DFT results

Zr3Cd3Cu2 [P-62m] (on the lattice of Zr3Au3Cu2) was studied in HSEsol, where its computed bandgap equals 0.00 eV.